{"formula": "silylation channel of the gas-phase TaBr5 + Si2Cl6 reaction leading to Ta(SiCl3)Br4 + SiBrCl3", "xc": "r2SCAN-D4//ωB97X-D3(BJ)", "remark": "not checked against measurements; an atom bridges the metal and another atom in the product", "298 K reaction enthalpy [kJ mol⁻¹]": 40.4}
{"formula": "the gas-phase ligand exchange Rh(CH2CHCH2)(CO)2 + GeH4 → RhH(CO)2 + GeH3CH2CHCH2", "xc": "ωB97M-V//ωB97X-D3(BJ)", "remark": "not checked against measurements", "298 K reaction enthalpy [kJ mol⁻¹]": 123.4, "reaction free energy ΔG at 100 °C and 1 bar [kJ mol⁻¹]": 99.9, "reaction free energy ΔG at 200 °C and 1 bar [kJ mol⁻¹]": 93.5, "reaction free energy ΔG at 300 °C and 1 bar [kJ mol⁻¹]": 87.1, "reaction free energy ΔG at 400 °C and 1 bar [kJ mol⁻¹]": 80.7}
{"formula": "gas-phase reaction Ru(dmbd)(CO)2 + Si(OH)(NH2)3 → RuH(OSi(NH2)3)(dmbd)(CO)2", "case": "second reactant: a molecular model of a silanol on nitride; surface modeled: silicon nitride; dmbd: 2,3-dimethylbutadiene", "xc": "r2SCAN-D4//ωB97X-D3(BJ)", "remark": "not checked against measurements; the new group bends back onto the metal, which a surface may not allow", "298 K reaction enthalpy [kJ mol⁻¹]": -72.2}
{"formula": "gas-phase formation of GaH2(C2H5) and C2H6 from GaH(C2H5)2 and H2 by protonolysis", "xc": "CCSD(T)//ωB97X-D3(BJ)", "298 K reaction enthalpy [kJ mol⁻¹]": -24.6}
{"formula": "the gas-phase ligand exchange Ga(CH3)2F + Al(CH3)3 → Ga(CH3)3 + Al(CH3)2F", "xc": "CCSD(T)//ωB97X-D3(BJ)", "remark": "not checked against measurements", "298 K reaction enthalpy [kJ mol⁻¹]": -77.9}
{"formula": "the gas-phase protolysis SiBr2F2 + HF → SiBrF3 + HBr", "xc": "ωB97M-V//ωB97X-D3(BJ)", "298 K reaction enthalpy [kJ mol⁻¹]": -63.4, "reaction free energy ΔG at 100 °C and 1 bar [kJ mol⁻¹]": -62.9, "reaction free energy ΔG at 200 °C and 1 bar [kJ mol⁻¹]": -62.8, "reaction free energy ΔG at 300 °C and 1 bar [kJ mol⁻¹]": -62.6, "reaction free energy ΔG at 400 °C and 1 bar [kJ mol⁻¹]": -62.5}
{"formula": "gas-phase protolysis Ru(acac)3 + HI → Ru(acac)2I + Hacac", "case": "Hacac: acetylacetone (enol), acac: acetylacetonate", "xc": "PBE0-D3(BJ)//ωB97X-D3(BJ)", "remark": "the same calculation in ωB97M-V missed its lab check on transition metals' reaction enthalpies", "298 K reaction enthalpy [kJ mol⁻¹]": 25.7}
{"formula": "the gas-phase protolysis Hf(N(CH3)2)3Cp + HCOOH → Hf(N(CH3)2)2(HCOO)Cp + HN(CH3)2", "xc": "PW6B95-D3(BJ)//ωB97X-D3(BJ)", "remark": "the same calculation in ωB97M-V missed its lab check on transition metals' reaction enthalpies", "298 K reaction enthalpy [kJ mol⁻¹]": -105.2}